DFT results

We ran DFT-r2SCAN on CoZr2H5 (I4/m) and found that its net magnetization is 0.17 μB per atom.
We ran DFT-r2SCAN on GaFeRbAs2 (I-4m2) and found that its net magnetization is 0.00 μB per atom.
When Ni3Gd4 (I-43d) is calculated with DFT-PBE, the net magnetization is 0.00 μB per atom.
When CsSrBi (P4/nmm) is calculated with DFT-PBE, the net magnetization is 0.00 μB per atom.
When YbB6 (Pm-3m) is calculated with DFT-PBE, the net magnetization is 0.00 μB per atom.
We ran DFT-HSE06 on AuCa2O2Br (R-3m) and found that its net magnetization is 0.00 μB per atom.
When MnSrGe3 (P6_3/mmc) is calculated with DFT-PBE, the net magnetization is 0.43 μB per atom.
We ran DFT-r2SCAN on SnRhBa (P4/nmm) and found that its net magnetization is 0.00 μB per atom.
When MnCaF5 (C2/c) is calculated with DFT-r2SCAN, the net magnetization is 0.00 μB per atom.
We ran r2SCAN+U on MoFeMn2O6 (R3) and found that its net magnetization is 0.60 μB per atom.
When Bi2SrCs4 (P4_2/mcm) is calculated with r2SCAN+rVV10, the net magnetization is 0.00 μB per atom.
We ran DFT-r2SCAN on AlCdBa2Si2 (P-6m2) and found that its net magnetization is 0.00 μB per atom.
We ran r2SCAN+rVV10 on VZrF6 (Fm-3m) and found that its net magnetization is 0.00 μB per atom.
We ran DFT-r2SCAN on Re4Os3B3 (P63mc) and found that its net magnetization is 0.00 μB per atom.
We ran r2SCAN+U on Ti5MnSb2O16 (Pmmm) and found that its net magnetization is 0.00 μB per atom.
We ran r2SCAN+U on Co2Si5O12 (I222) and found that its net magnetization is 0.00 μB per atom.